Q: What does r²SCAN give for SrRuOsO6 (P312) (at 600 K)?
A: The median free path (heat carriers) is 10 nm, the median speed (heat carriers) is 2.2 km/s and the median lifetime (heat carriers) is 4.7 ps.

Q: What does HSE give for V2O5 (Pnma, #62)?
A: The electronic permittivity is 3.70, the refractive index is 1.92, the birefringence is 0.275, the reflectance below the gap is 0.100 and the electronic polarisability is 11.4 Å³ per formula unit.
Experimentally, V2O5 (Pmmn) has an electronic permittivity of 4 and a refractive index of 2.42.

Task: estimate the r2SCAN+rVV10 and r2SCAN result for Cs2AgI3 (Pnma, #62).
Answer: electron Frohlich coupling 2.33, electron polaron binding 29 meV, electron polaron mass 0.56 m_e, hole Frohlich coupling 4.83, hole polaron binding 62 meV and mean longitudinal polar phonon 12 meV

Q: What does HSE06+SOC give for hole carriers in Ba6TeSe2S3 (C2/m, #12)?
A: The Seebeck coefficient at 900 K (doping 1e+18 per cm³) is 621 μV/K, the Seebeck coefficient at 900 K (doping 1e+19 per cm³) is 423 μV/K, the Seebeck coefficient at 900 K (doping 1e+20 per cm³) is 231 μV/K and the Seebeck coefficient at 900 K (doping 1e+21 per cm³) is 84 μV/K.

Task: estimate the r2SCAN+U result for BaFe2(P2O7)2 (C2/c).
Answer: rms displacement along one axis at 298 K (Ba) 0.130 Å, rms displacement along one axis at 298 K (Fe) 0.072 Å, rms displacement along one axis at 298 K (P) 0.071 Å and rms displacement along one axis at 298 K (O) 0.098 Å

Task: estimate the r2SCAN+rVV10 and r2SCAN result for Li2In2GeSe6 (Cc, #9).
Answer: electron Frohlich coupling 0.958, electron polaron binding 25 meV, electron polaron mass 0.40 m_e, hole Frohlich coupling 1.74, hole polaron binding 47 meV and hole polaron mass 1.5 m_e

Task: estimate the r2SCAN+SOC result for free carriers (electrons) in pyrostilpnite Ag3SbS3.
Answer: Seebeck coefficient at 600 K (doping 1e+18 per cm³) -666 μV/K, Seebeck coefficient at 600 K (doping 1e+19 per cm³) -469 μV/K, Seebeck coefficient at 600 K (doping 1e+20 per cm³) -278 μV/K and Seebeck coefficient at 600 K (doping 1e+21 per cm³) -108 μV/K

Q: What does r²SCAN give for Ca2BiSbO6 (R-3, #148)?
A: The electronic permittivity is 4.51, the ionic permittivity is 18.6, the refractive index is 2.12, the birefringence is 0.103, the reflectance below the gap is 0.129 and the electronic polarisability is 18.1 Å³ per formula unit.

Task: estimate the r2SCAN+SOC result for hole carriers in CsNdS2 (R-3m, #166).
Answer: Seebeck coefficient at 300 K (doping 1e+18 per cm³) 536 μV/K, Seebeck coefficient at 300 K (doping 1e+19 per cm³) 343 μV/K, Seebeck coefficient at 300 K (doping 1e+20 per cm³) 179 μV/K and Seebeck coefficient at 300 K (doping 1e+21 per cm³) 92 μV/K

Task: estimate the r2SCAN+rVV10 and r2SCAN result for K4(CO3)2·3H2O (C2/c).
Answer: strongest infrared line 1372 cm-1, strongest infrared line's intensity 3090 km/mol, total infrared intensity 17976 km/mol and highest polar longitudinal frequency 3391 cm-1

Task: estimate the r²SCAN result for La2GeO4(CO3) (P-1, #2) (at 300 kelvin).
Answer: cubic forces at classical thermal displacements percent of harmonic 14, four phonon percent of heat carrying phonons scattering 12 and tunnelling percent of conductivity 16

Q: What does r2SCAN+SOC give for free carriers (electrons) in AgSc(SeO4)2 (C2/m, #12)?
A: The Seebeck coefficient at 900 K (doping 1e+18 per cm³) is -659 μV/K, the Seebeck coefficient at 900 K (doping 1e+19 per cm³) is -462 μV/K, the Seebeck coefficient at 900 K (doping 1e+20 per cm³) is -272 μV/K and the Seebeck coefficient at 900 K (doping 1e+21 per cm³) is -110 μV/K.

Task: estimate the r2SCAN+SOC result for Ca2AgScTe4 (P2/m, #10) (remark: The undoped crystal's own electrons and holes change the coefficient by 10 μV/K or more up to 10¹⁹ per cm³ at 600 K and up to 10²⁰ at 900 K, and the second set's often at heavier doping and lower temperature too. Those values, of which some even have their sign reversed, hang on the gap, and on giving electrons and holes the same relaxation time. r2SCAN usually makes a gap too narrow. HSE06 gives these bands a gap of 0.77 eV).
Answer: undoped conductivity over relaxation time (best conducting, 300 K) 0.0075 ×10¹⁸ per Ω m s, undoped conductivity over relaxation time (best conducting, 600 K) 0.45 ×10¹⁸ per Ω m s, undoped conductivity over relaxation time (best conducting, 900 K) 2.1 ×10¹⁸ per Ω m s, undoped conductivity over relaxation time (second, 300 K) 0.0038 ×10¹⁸ per Ω m s, undoped conductivity over relaxation time (second, 600 K) 0.23 ×10¹⁸ per Ω m s and undoped conductivity over relaxation time (second, 900 K) 1.1 ×10¹⁸ per Ω m s

Q: What does r2SCAN+rVV10 give for Ba2SrCaSb2O (Immm) (at 300 K)?
A: The frequency below which heat is carried (50%) is 42 cm-1 and the frequency below which heat is carried (90%) is 130 cm-1.

Q: What does r2SCAN+rVV10 give for rhombohedral Bi?
A: The thermal expansion at 300 K (a) is 7.8 ppm/K, the thermal expansion at 300 K (b) is 7.8 ppm/K and the thermal expansion at 300 K (c) is 22.0 ppm/K.
As measured, Bi (R-3m) has a linear thermal expansion coefficient of 12 10⁻⁶/K (A7, in the basal plane, 293 to 513 K) and a linear thermal expansion coefficient of 16.2 10⁻⁶/K (along c, 293 to 513 K).

Task: estimate the HSE result for the O 1s core level of SrCu3Sn4O12 (Im-3).
Answer: binding energy from the valence band top 526.99 eV

Task: estimate the r2SCAN+rVV10 result for Ca3Mg2Cu2Sb4 (P-3m1, #164).
Answer: rms displacement at 298 K (Ca, c) 0.100 Å, rms displacement at 298 K (Ca, perpendicular to c) 0.109 Å, rms displacement at 298 K (Mg, c) 0.111 Å, rms displacement at 298 K (Mg, perpendicular to c) 0.107 Å, rms displacement at 298 K (Cu, c) 0.159 Å and rms displacement at 298 K (Cu, perpendicular to c) 0.099 Å

Task: estimate the r2SCAN+U result for CrSb3(PO4)6 (R3, #146) (at 300 kelvin).
Answer: frequency below which heat is carried in 100 nm grains (50%) 65 cm-1 and frequency below which heat is carried in 100 nm grains (90%) 265 cm-1

Q: What does r²SCAN give for BiInO4 (P2/c, #13)?
A: The mean on site force constant (Bi) is 421 N/m, the mean on site force constant (In) is 241 N/m and the mean on site force constant (O) is 188 N/m.

Task: estimate the r2SCAN+SOC result for free carriers (electrons) in TlF (Pbcm, #57).
Answer: Seebeck coefficient at 600 K (doping 1e+18 per cm³) -590 μV/K, Seebeck coefficient at 600 K (doping 1e+19 per cm³) -392 μV/K, Seebeck coefficient at 600 K (doping 1e+20 per cm³) -204 μV/K and Seebeck coefficient at 600 K (doping 1e+21 per cm³) -62 μV/K

Q: What does r²SCAN give for Al5C3N (P6_3mc, #186)?
A: The highest mode slope is 5.5 cm-1/GPa, the highest mode Gruneisen parameter is 1.09, the least Gruneisen parameter of modes from 50 cm-1 is -0.2 and the bulk modulus is 176 GPa.

Q: What does r²SCAN give for thortveitite-type In2Ge2O7?
A: The strongest infrared line is 720 cm-1, the strongest infrared line's intensity is 1633 km/mol, the total infrared intensity is 7440 km/mol and the highest polar longitudinal frequency is 1062 cm-1.

Q: What does r²SCAN give for double perovskite Sr2ZnUO6 (at 300 kelvin)?
A: The lattice thermal conductivity within one 100 nm grain (a) is 2.2 W/(m K), the lattice thermal conductivity within one 100 nm grain (b) is 2.0 W/(m K) and the lattice thermal conductivity within one 100 nm grain (c) is 2.3 W/(m K).

Task: estimate the r2SCAN+rVV10 and r2SCAN result for WMoSe4 (P-3m1, #164).
Answer: strongest infrared line 287 cm-1, strongest infrared line's intensity 85.6 km/mol, total infrared intensity 125 km/mol and highest polar longitudinal frequency 355 cm-1

Task: estimate the r2SCAN and r2SCAN+rVV10 result for AgGaP2S6 (C2, #5).
Answer: largest Pockels coefficient 0.72 pm/V, largest n3r 15.1 pm/V and largest n3r over the permittivity along the field 1.02 pm/V

Task: estimate the r²SCAN result for the In 3d core level of In7AlP8 (F-43m, #216) (reference: indium, in space group 139).
Answer: binding energy from the valence band top 443.77 eV, binding energy shift -0.13 eV, initial state part of the shift -0.77 eV and screening part of the shift 0.64 eV

Q: What does r²SCAN give for MgMnIn4S8 (R3m)?
A: The mean phonon frequency (Mg) is 248 cm-1, the mean phonon frequency (Mn) is 140 cm-1, the mean phonon frequency (In) is 118 cm-1 and the mean phonon frequency (S) is 238 cm-1.

Task: estimate the r2SCAN+SOC result for hole carriers in LaIrO3 (Pnma, #62) (remark: The undoped crystal's own electrons and holes change the coefficient by 10 μV/K or more up to 10¹⁹ per cm³ at 900 K, and the second set's often at heavier doping and lower temperature too. Those values hang on the gap, and on giving electrons and holes the same relaxation time. r2SCAN usually makes a gap too narrow. HSE06 gives these bands a gap of 2.16 eV).
Answer: Seebeck coefficient at 900 K (doping 1e+18 per cm³) 104 μV/K, Seebeck coefficient at 900 K (doping 1e+19 per cm³) 538 μV/K, Seebeck coefficient at 900 K (doping 1e+20 per cm³) 374 μV/K and Seebeck coefficient at 900 K (doping 1e+21 per cm³) 185 μV/K

Q: What does r2SCAN+rVV10 give for Ba2GdInSe5 (Cmc2_1, #36)?
A: The vibrational free energy (50 K) is 20 meV/atom, the vibrational free energy (100 K) is 14 meV/atom, the vibrational free energy (200 K) is -13 meV/atom, the vibrational free energy (298 K) is -52 meV/atom, the vibrational free energy (600 K) is -214 meV/atom and the vibrational free energy (1000 K) is -489 meV/atom.

Task: estimate the r2SCAN+rVV10 result for La2Bi (I4/mmm, #139).
Answer: mean phonon frequency (La) 85 cm-1 and mean phonon frequency (Bi) 78 cm-1

Task: estimate the HSE06+SOC result for hole carriers in La3SbO7 (Cmcm, #63).
Answer: Seebeck coefficient at 300 K (doping 1e+18 per cm³) 605 μV/K, Seebeck coefficient at 300 K (doping 1e+19 per cm³) 407 μV/K, Seebeck coefficient at 300 K (doping 1e+20 per cm³) 216 μV/K and Seebeck coefficient at 300 K (doping 1e+21 per cm³) 74 μV/K

Q: What does HSE06+SOC give for free carriers (electrons) in Na2SO4-III?
A: The Seebeck coefficient at 300 K (doping 1e+18 per cm³) is -410 μV/K, the Seebeck coefficient at 300 K (doping 1e+19 per cm³) is -218 μV/K and the Seebeck coefficient at 300 K (doping 1e+20 per cm³) is -71 μV/K.